Calculated properties

Calculations on an Al atom (bonded to 5 O at 1.80 to 1.96 Å; 0.1 Å into the amorphous Al2O3 from the interface) in a stack of bilayer of a-Al2O3 on top of a-InGaZnO4 with r2SCAN ΔSCF on HSE06 geometries (remark: atoms' shifts narrowly missed their lab check; one small model of the interface; the frozen core made Al's shifts 12% off in test molecules) yield a ΔBE(Al 2p) vs. the amorphous Al2O3 interior mean of 0.18 eV.
Calculations on O on N's site next to S on N's site in wurtzite AlN (P63mc) (charge 0, atom: Al with 1 O at 1.88 Å, 2 N at 1.93 to 1.94 Å, 1 S at 2.37 Å and 1 Al at 2.54 Å, 1.9 Å from the defect) with HSE06 ΔSCF on r2SCAN geometries (remark: such values missed their lab check, which had only other elements) yield an Al 2p core-level binding energy shift from the defect-free crystal of -0.64 eV.
Calculations on a substitutional Os impurity at the Al site in alpha-aluminum(III) oxide (#167) (charge -1, atom: Al with 6 O at 1.79 to 2.01 Å, 3.3 Å from the defect) with r2SCAN ΔSCF (remark: such values missed their lab check, which had only other elements) yield an Al 2p core-level binding energy shift from the defect-free crystal of -0.55 eV, an initial-state component of the aluminum 2p XPS chemical shift, referenced to the defect-free host of -0.51 eV and a screening contribution to the Al 2p binding-energy shift with respect to the pristine crystal of -0.04 eV.
With PBEsol ΔSCF on HSE06 geometries, we obtain for an Al atom (bonded to 6 O at 1.84 to 2.00 Å; 2.1 Å into the amorphous Al2O3 from the interface) in a stack of Al2O3 on InP(001) (In-term.) (remark: atoms' shifts narrowly missed their lab check; one small model of the interface; the frozen core made Al's shifts 12% off in test molecules) a ΔBE(Al 2p) vs. the amorphous Al2O3 interior mean of -0.06 eV, an Al 2p binding-energy shift in the initial-state approximation, referenced to the mean line inside the amorphous Al2O3 layer of 0.14 eV and an Al 2p binding-energy shift due to final-state effects (reference: average line inside the amorphous Al2O3 film) of -0.20 eV.
With HSE06 ΔSCF, we obtain for an Al atom (bonded to 4 O at 1.79 to 2.08 Å and 1 H at 1.79 Å; bonded to the added H; 0.3 Å into the amorphous InGaZn4O7 from the interface) at an O vacancy with added 2 H (charge +2; 1.2 Å into the amorphous Al2O3 from the interface) in a stack of bilayer of a-Al2O3 on top of a-InGaZn4O7 (remark: atoms' shifts narrowly missed their lab check; one small model of the interface; includes a wider rearrangement of the stack; the frozen core made Al's shifts 12% off in test molecules; includes this model's interface dipole) an Al 2p CLS vs. mean BE inside defect-free a-Al2O3 of 0.89 eV.
With PBEsol ΔSCF on HSE06 geometries, we obtain for an Al atom (bonded to 4 N at 1.89 to 1.91 Å; 3.4 Å from the defect's centre; 4.2 Å into the Al0.25Ga0.75N from the interface at the Ga face (0001) of GaN) at interstitial H (charge +1; 5.4 Å into the Al0.25Ga0.75N from the interface at the Ga face (0001) of GaN) in a stack of commensurately strained Al0.25Ga0.75N on (0001) GaN (remark: atoms' shifts narrowly missed their lab check; one small model of the interface; the alloy is an ordered stand-in; the frozen core made Al's shifts 12% off in test molecules) an Al 2p BE shift (reference: mean line position inside defect-free Al0.25Ga0.75N) of 0.37 eV, an initial-state Al 2p CLS vs. the mean line of the defect-free Al0.25Ga0.75N interior of 0.37 eV and a final-state shift ΔE_fin(Al 2p) relative to the defect-free Al0.25Ga0.75N interior mean of 0.00 eV.
Calculations on an Al atom (bonded to 4 O at 1.74 to 1.85 Å; 2.1 Å from the defect's centre; 4.1 Å into the amorphous Al2O3 from the interface at the Ga face (0001) of GaN) at an O vacancy (charge +2; 3.6 Å into the amorphous Al2O3 from the interface at the Ga face (0001) of GaN) in a stack of Al2O3 on GaN(0001) with r2SCAN ΔSCF on HSE06 geometries (remark: atoms' shifts narrowly missed their lab check; one small model of the interface; the glass has partly ordered; includes a wider rearrangement of the stack; the frozen core made Al's shifts 12% off in test molecules) yield a ΔEB(Al 2p) relative to the same atom in the defect-free system of 1.24 eV.
With PBEsol ΔSCF on HSE06 geometries, we obtain for an Al atom (bonded to 2 O at 1.78 to 1.87 Å and 2 N at 1.79 to 1.85 Å; 1.7 Å from the defect's centre; 0.7 Å into the amorphous Al2O3 from the interface at the N face (000-1) of Al0.25Ga0.75N) at an O vacancy (charge 0; 1.1 Å into the amorphous Al2O3 from the interface at the N face (000-1) of Al0.25Ga0.75N) in a stack of Al2O3/Al0.25Ga0.75N(0001) stack (remark: atoms' shifts narrowly missed their lab check; one small model of the interface; the glass has partly ordered; atoms move off their sites; the frozen core made Al's shifts 12% off in test molecules) a ΔEB(Al 2p) relative to the same atom in the defect-free system of -0.83 eV, an initial-state component of the Al 2p CLS vs. the same atom in the defect-free cell of -0.67 eV and a final-state contribution to the Al 2p core-level shift relative to the same atom without the defect of -0.16 eV.
Calculations on a substitutional Al impurity at the Zr site in ordered Hf0.5Zr0.5O2 (#7) (polar orthorhombic phase, Hf and Zr in alternate (001) planes, charge -1, atom: Al with 6 O at 1.90 to 2.11 Å, part of the defect) with PBEsol ΔSCF on r2SCAN geometries (remark: such values missed their lab check, which had only other elements) yield an Al 2p core-level shift with respect to Al_Hf in the -1 charge state of 0.01 eV.
With LAK ΔSCF on r2SCAN geometries, we obtain for an Al atom (bonded to 1 O at 2.01 Å and 8 Ti at 2.74 to 3.12 Å; in the electrode's outer plane) in a stack of amorphous HfO2 between Ti3AlC(001) electrodes (remark: atoms' shifts narrowly missed their lab check; one small model of the interface; the stack's own moments are left out; the frozen core made Al's shifts 12% off in test molecules) a XPS binding-energy shift of Al 2p referenced to the average line in the electrode's interior of 0.37 eV.
Calculations on an Al atom (bonded to 4 O at 1.73 to 1.96 Å; 2.2 Å from the defect's centre; 1.7 Å into the amorphous Al2O3 from the interface) at an O vacancy (charge +2; 3.3 Å into the amorphous Al2O3 from the interface) in a stack of Al2O3 on the cation-terminated (001) face of In0.5Ga0.5As with PBEsol ΔSCF on HSE06 geometries (remark: atoms' shifts narrowly missed their lab check; one small model of the interface; the alloy is an ordered stand-in; the frozen core made Al's shifts 12% off in test molecules) yield a ΔEB(Al 2p) relative to the same atom in the defect-free system of 0.81 eV, an initial-state component of the Al 2p CLS vs. the same atom in the defect-free cell of 0.94 eV and a final-state contribution to the Al 2p core-level shift relative to the same atom without the defect of -0.13 eV.
Calculations on an Al atom (bonded to 4 O at 1.73 to 1.78 Å; 6.9 Å into the amorphous Al2O3 from the interface) in a stack of (001)Si/Al2O3 structure with PBEsol ΔSCF on HSE06 geometries (remark: atoms' shifts narrowly missed their lab check; one small model of the interface; the frozen core made Al's shifts 12% off in test molecules) yield a ΔBE(Al 2p) vs. the amorphous Al2O3 interior mean of -0.35 eV, an Al 2p binding-energy shift in the initial-state approximation, referenced to the mean line inside the amorphous Al2O3 layer of -0.39 eV and an Al 2p binding-energy shift due to final-state effects (reference: average line inside the amorphous Al2O3 film) of 0.04 eV.